α-cristobalite SiO2(101) with a single-silanol density of 4.9 nm⁻², band of the antisymmetric In-C stretch of CH3 bonded to In (one mode per cell) at the reacting site after the step Hf-O-H* + InMe3 → Hf-O-InMe2* + CH4 (earlier: HfCl4 binds at O-H and loses Cl as HCl, then H2O replaces the grafted group's Cl with OH, releasing HCl (three times)), 1.6 nm² supercell
functional: rev-vdW-DF2
remark: the product may have lower forms
average length of the bonds undergoing the stretching vibration: 2.150 Å

β-Si3N4(0001) with 6.0 NH2 and 6.0 NH per nm², band of the Si-N stretch of NH2 bonded to Ru and Si (one mode per cell) at the reacting site after the step Ru(chd)(CO)3 → Ru(chd)(CO)2* + CO (chd = 1,3-cyclohexadiene), 1.5 nm² cell
functional: r²SCAN+rVV10
remark: the product may have lower forms
average length of the bonds undergoing the stretching vibration: 1.776 Å
Cartesian IFC between the bonded atoms in the bond direction: 14.8 eV/Å²
proportion of the band due to the named motion: 80 %

amorphous InGaZnO4 with 6.9 OH per nm², band of the In-O stretch of OH bonded to Al and In (mixed with the skeletal bend at Al bonded to two C and two O; one mode per cell) at the reacting site after the step O-H* + AlMe3 → O-AlMe2* + CH4, 1.2 nm² cell
functional: r²SCAN+rVV10
remark: one small patch, and a learned potential made the glass; the product may have lower forms
average length of the bonds undergoing the stretching vibration: 2.182 Å
Cartesian IFC between the bonded atoms in the bond direction: 5.8 eV/Å²
proportion of the band due to the named motion: 50 %

clean, 2×1-reconstructed (001) face of silicon, band of the Ge-H stretch of GeH bonded to three Si (one mode per cell) at the reacting site after the step H2O(g) → OH* + H* (at neighbouring atoms of two dimers in one row (bare Ge and bare Ge)), 2.4 nm² supercell
functional: r²SCAN+rVV10
remark: the product may have lower forms
average length of the bonds undergoing the stretching vibration: 1.533 Å
Cartesian IFC between the bonded atoms in the bond direction: 15.6 eV/Å²